DFT results

According to r²SCAN+rVV10, one Kr atom in reduced-density amorphous SiO2 (static geometry at the minimum-energy site of one simulation cell, centre 3.49 Å from the closest atom of the guest-free glass, closest contact Kr···O = 3.51 Å) (remark: the glass is a bond-switching model) has a largest harmonic wavenumber of the guest species with the host immobilized of 30 cm-1, a 2nd highest harmonic vibrational wavenumber of the guest in the rigid glass of 20 cm-1 and a 3rd highest harmonic vibrational wavenumber of the guest in the rigid glass of 10 cm-1.